compound, system, method, remark, result
a-SiO2 with an OH site density of 4.1 sites/nm², "reaction O-H* + MoO2Cl2 → O-MoO2Cl* + HCl at a full inhibitor layer of phenylphosphonic acid (bound by PhPO3H2 + OH* → PC6H6O3* + H2O; 3.4 per nm²), in-plane cell area 1.45 nm²", HSE06-D3(BJ)//r2SCAN+rVV10, "not checked against measurements; a surface atom is drawn up, over an unknown barrier; one patch of a glass that a learned potential made; the slab has a lower form", adsorbed-product state energy with respect to the isolated reactants 0.52 eV; reaction energy from the separated reactants to the separated products 0.44 eV
amorphous HfO2 with 6.7 OH per nm², "MoOCl4 adsorbed, 1.19 nm² cell, gas at 10 Pa", transition-state theory on HSE06-D3(BJ)//r2SCAN+rVV10, not checked against measurements; includes a rearrangement of the surface; one patch of a glass that a learned potential made, "log10(equilibrium coverage) of the molecularly adsorbed species at 250 °C, as a fraction of sites and with reactions neglected 0.0"
adsorbate-free TiN(100) versus a-Si3N4 with coverages of 4.3 NH2 nm⁻² and 4.3 NH nm⁻², "initial uptake of (ethylcyclopentadienyl)(pyrrolyl)ruthenium with no inhibitor, precursor partial pressure 10 Pa", transition-state theory on optB88-vdW//r2SCAN+rVV10 (no better than guessing on published processes), "r2SCAN+rVV10 missed its lab check on sticking probabilities; first steps on ideal surfaces, not a film's selectivity; one patch of a glass that a learned potential made; the slab has a lower form; this approach missed its lab check on selectivity; uptake on Si3N4 may be too high; uptake on TiN(100) may be too high", base-10 logarithm of the TiN(100)-to-Si3N4 uptake rate ratio at 150 °C 6.6; base-10 logarithm of the TiN(100)-to-Si3N4 uptake rate ratio at 250 °C 6.4; base-10 logarithm of the TiN(100)-to-Si3N4 uptake rate ratio at 350 °C 6.1
bare c-TaN(100) (distorted), "reaction MoOCl4 → MoOCl3* + Cl*, in-plane cell area 1.54 nm²", RPBE//r2SCAN+rVV10, r2SCAN+rVV10 missed its lab check on barriers; a bond of the adsorbed molecule is much longer than in the gas; a structure isn't fully relaxed; its electronic state is in doubt; other bonds change too; the ideal slab's distortion is peculiar to this cell, reaction barrier from the adsorbed state 0.46 eV
OH-terminated a-MoO3 (4.1 OH/nm²) as a model for molybdenum native oxide, "reaction BuPO3H2* → BuPO3H2 at a full inhibitor layer of butylphosphonic acid (bound by BuPO3H2 + OH* → PC4H10O3* + H2O; 3.4 per nm²), in-plane cell area 1.46 nm²", transition-state theory on rev-vdW-DF2//r2SCAN+rVV10, "r2SCAN+rVV10 missed its lab check on layers' densities and losses; from a constrained structure, not a true saddle; one patch of a glass that a learned potential made; with estimated vibrations", "log10(r_net / s⁻¹) per site at 150 °C, competing reactions neglected -5.0; log10(r_net / s⁻¹) per site at 250 °C, competing reactions neglected -0.1; log10(r_net / s⁻¹) per site at 350 °C, competing reactions neglected 2.6; log10(r_net / s⁻¹) per site at 450 °C, competing reactions neglected 4.2"
bare platinum(111), "reaction [C2H3O2]* + HfCl4 → Cl* + [C2H3O2]HfCl3* at a full inhibitor layer of acetic acid (bound by AcOH → C2H3O2* + ½ H2; 7.2 per nm²), 1.67 nm² surface unit cell, gas-phase pressure of 10 Pa", transition-state theory on optB88-vdW//r2SCAN+rVV10, "not checked against measurements; an inhibitor lifts off the surface, over an unknown barrier; an unconfirmed saddle; includes a rearrangement of the surface; with estimated vibrations", log10 of the reverse rate constant in s⁻¹ at 250 °C 3.3
bare ruthenium(0001), "reaction C8H20NSi* → CH2* + C7H18NSi* at a full inhibitor layer of butyl(dimethylamino)dimethylsilane (bound by SiMe2(nBu)(NMe2) → SiC8H20N* + ½ H2; 1.9 per nm²), in-plane cell area 1.57 nm²", transition-state theory on optB88-vdW//r2SCAN+rVV10, r2SCAN+rVV10 missed its lab check on layers' densities and losses; the products may lie far above their lowest places; with estimated vibrations, log10 of the reverse rate constant in s⁻¹ at 250 °C 7.7
bare C54-TiSi2(001), "reaction C5H7O2* + H2O → Hacac + OH* at a full inhibitor layer of acetylacetone (enol) (bound by Hacac → C5H7O2* + H*; 2.6 per nm²), 1.57 nm² cell", RPBE//r2SCAN+rVV10, r2SCAN+rVV10 missed its lab check on layers' densities and losses; a structure isn't fully relaxed; the slab has a lower form, adsorbed-product state energy with respect to the isolated reactants 0.19 eV; product desorption energy 0.15 eV
"native oxide of Co metal (wurtzite CoO(0001) model, 5.7 bridging OH groups per nm²)", "reaction Ru(tmm)(CO)3 → C7H5O3Ru* + H* (by C-H scission, and then H2O leaves to the gas; Ru(tmm)(CO)3 = tricarbonyl(trimethylenemethane)ruthenium) at a full inhibitor layer of 3-hexyne (bound by hexyne + H* → C6H11*; 2.8 per nm²), 1.40 nm² surface unit cell, gas-phase pressure of 10 Pa", transition-state theory on HSE06-D3(BJ)//r2SCAN+rVV10, not checked against measurements; an unconfirmed saddle; with estimated vibrations, "Arrhenius activation energy for reaction from the adsorbed state (250 °C) 2.80 eV; common logarithm of the forward reaction rate coefficient (per second, from the adsorbed state) at 250 °C -14.1; log10 of the reverse rate constant in s⁻¹ at 250 °C 11.4; base-10 logarithm of the reactive sticking coefficient, 250 °C -35.3"
"amorphous TiO2 carrying chemisorbed O-Mo(PhEt)(PhEt·H)* (from Mo(PhEt)2 + O-H*, H added to one PhEt), 4.1 OH per nm²", "reaction Mo(PhEt)(PhEt·H)* + H2 → Mo(PhEt·H)(H2)* + PhEt (with the co-reactant's H-H bond parted), in-plane cell area 1.46 nm²", optB88-vdW//r2SCAN+rVV10, not checked against measurements; one patch of a glass that a learned potential made; the precursor's own reaction is doubtful, reaction energy from the separated reactants to the separated products 1.02 eV
"O-terminated TiN(111) (a complete O layer on the sites of the next N layer, H on a third of the O) carrying the product of O-H* + MoOF4 → O-MoOF3* + HF", "reaction MoOF3* + H2 → MoHF3(OH)*, 0.93 nm² surface unit cell, gas-phase pressure of 10 Pa", transition-state theory on r2SCAN+rVV10, "not checked against measurements; the product can fall back, so it assumes a further step that takes 1 s; with estimated vibrations", "log10(r_net / s⁻¹) per site at 150 °C, competing reactions neglected -17.8; log10(r_net / s⁻¹) per site at 250 °C, competing reactions neglected -16.6; log10(r_net / s⁻¹) per site at 350 °C, competing reactions neglected -15.8; log10(r_net / s⁻¹) per site at 450 °C, competing reactions neglected -15.2"
"Si(100)-(2×1), with one H on each dimer atom", "reaction Si-H* + MoO2(acac)2 → Si-(MoO2(acac)2·H)* (MoO2(acac)2 = bis(acetylacetonato)dioxomolybdenum), 2.36 nm² cell", optB88-vdW//r2SCAN+rVV10, r2SCAN+rVV10 missed its lab check on barriers; a spin crossing wasn't calculated; the path was followed in a higher electronic state, reaction barrier from the adsorbed state 1.02 eV; transition-state energy relative to the separated reactants 0.01 eV
"GaN(0001), with OH on three in four of the top Ga atoms and H2O on the rest", "inhibitor layer of aniline (bound by aniline + OH* → C6H6N* + H2O), 1.05 nm² cell", optB88-vdW//r2SCAN+rVV10, r2SCAN+rVV10 missed its lab check on layers' densities and losses; sensitive to the site; some protons have moved; the slab has a lower form; this layer may not form, "saturation coverage, until sites run out or further molecules gain over 0.5 eV less than the first 2.9 molecules per nm²"
bare copper(111), "tricarbonyl(trimethylenemethane)ruthenium adsorbed on a full inhibitor layer of isopropanol (bound by iPrOH → C3H7O* + ½ H2; 3.4 per nm²), 1.48 nm² surface unit cell, gas-phase pressure of 10 Pa", transition-state theory on rev-vdW-DF2//r2SCAN+rVV10, not checked against measurements; with estimated vibrations, "log10(equilibrium coverage) of the molecularly adsorbed species at 250 °C, as a fraction of sites and with reactions neglected -10.4"
bare tungsten(110), "reaction SiH(NMe2)3 → Si(NMe2)3* + H* (SiH(NMe2)3 = tris(dimethylamino)silane) at a full inhibitor layer of aniline (bound by aniline → C6H6N* + ½ H2; 2.7 per nm²), less one molecule per cell,, 1.48 nm² surface unit cell, gas-phase pressure of 10 Pa", transition-state theory on optB88-vdW//r2SCAN+rVV10, not checked against measurements; assumes that the H is carried off; with estimated vibrations, "log10(r_net / s⁻¹) per site at 150 °C, competing reactions neglected 1.5; log10(r_net / s⁻¹) per site at 250 °C, competing reactions neglected 0.4; log10(r_net / s⁻¹) per site at 350 °C, competing reactions neglected -0.3"
amorphous Si3N4 surface with 4.3 F atoms and 4.3 NH groups per nm², "reaction F* + Hf(OtBu)4 → OtBu* + HfF(OtBu)3 (Hf(OtBu)4 = tetrakis(tert-butoxo)hafnium), 1.16 nm² surface unit cell, gas-phase pressure of 10 Pa", transition-state theory on ωB97M-V//r2SCAN+rVV10, r2SCAN+rVV10 missed its lab check on sticking probabilities; crowded by its periodic images; its edge-sharing tetrahedra may be unusually reactive; one patch of a glass that a learned potential made; the slab has a lower form; with estimated vibrations, "common logarithm of the forward reaction rate coefficient (per second, from the adsorbed state) at 250 °C 0.4"